Calculated properties

Task: estimate the r2SCAN+rVV10 result for tetrakis(dimethylamido)titanium adsorbed on a-Si3N4 with 4.3 NH2/nm² and 4.3 NH/nm² (slab cell with a surface area of 1.16 nm²) (remark: not checked against measurements; one patch of a glass that a learned potential made; the slab has a lower form).
Answer: molecular ΔE_ads (negative for binding) -0.92 eV

Task: estimate the r2SCAN+rVV10 result for tetrakis(tert-butoxo)hafnium adsorbed on a full inhibitor layer of pyridine (bound by pyridine → C5H4N* + ½ H2; 4.7 per nm²), less one molecule per cell, on W (110), bare (slab cell with a surface area of 1.48 nm²) (remark: not checked against measurements).
Answer: molecular ΔE_ads (negative for binding) -1.40 eV

Task: estimate the HSE06-D3(BJ)//r2SCAN+rVV10 result for tetrakis(tert-butoxo)hafnium adsorbed on a full inhibitor layer of butylphosphonic acid (bound by BuPO3H2 + OH* → PC4H10O3* + H2O; 3.4 per nm²), less one molecule per cell, on amorphous SiO2 film surface with an areal OH density of 4.1/nm² (slab cell with a surface area of 1.45 nm²) (remark: not checked against measurements; one patch of a glass that a learned potential made; the slab has a lower form).
Answer: molecular ΔE_ads (negative for binding) -1.07 eV

Q: What does RPBE//r2SCAN+rVV10 give for methanesulfonic acid adsorbed on Cu (111), bare (slab cell with a surface area of 0.88 nm²) (remark: not checked against measurements)?
A: The molecular ΔE_ads (negative for binding) is 0.23 eV.

Task: estimate the HSE06-D3(BJ)//r2SCAN+rVV10 result for Mo(CO)6 adsorbed on a full inhibitor layer of hexafluoroacetylacetone (enol) (bound by Hhfac + OH* → C5HO2F6* + H2O; 2.7 per nm²), less one molecule per cell, on amorphous Al2O3 film surface with an areal OH density of 7.2/nm² (slab cell with a surface area of 1.11 nm²) (remark: not checked against measurements; one patch of a glass that a learned potential made; the slab has a lower form).
Answer: molecular ΔE_ads (negative for binding) -0.39 eV

Q: What does r2SCAN+rVV10 give for tetrakis(ethylmethylamido)hafnium adsorbed on a full inhibitor layer of aniline (bound by aniline → C6H6N* + ½ H2; 1.9 per nm²), less one molecule per cell, on Ru (0001), bare (slab cell with a surface area of 1.57 nm²) (remark: not checked against measurements)?
A: The molecular ΔE_ads (negative for binding) is -3.12 eV.

Q: What does r2SCAN+rVV10 give for MoO2Cl2 adsorbed on a full inhibitor layer of ethanol (bound by EtOH → C2H5O* + ½ H2; 5.9 per nm²), less one molecule per cell, on bare Mo(110) (1.54 nm² cell) (remark: not checked against measurements; the reference layer relaxed to a lower form)?
A: The molecular ΔE_ads (negative for binding) is -4.48 eV.

Task: estimate the r2SCAN+rVV10 result for tetrakis(dimethylamido)hafnium adsorbed on a full inhibitor layer of methanesulfonic acid (bound by MeSO3H + OH* → CH3SO3* + H2O; 4.2 per nm²), less one molecule per cell, on amorphous HfO2 film surface with an areal OH density of 6.7/nm² (slab cell with a surface area of 1.19 nm²) (remark: not checked against measurements; one patch of a glass that a learned potential made; the reference layer relaxed to a lower form).
Answer: molecular ΔE_ads (negative for binding) -0.90 eV

Q: What does rev-vdW-DF2//r2SCAN+rVV10 give for MoF6 adsorbed on a full inhibitor layer of bis(dimethylamino)dimethylsilane (bound by SiMe2(NMe2)2 → SiC4H12N* + C2H6N*; 1.1 per nm²), less one molecule per cell, on bare (100) face of TiN (slab cell with a surface area of 1.78 nm²) (remark: not checked against measurements)?
A: The molecular ΔE_ads (negative for binding) is -4.50 eV.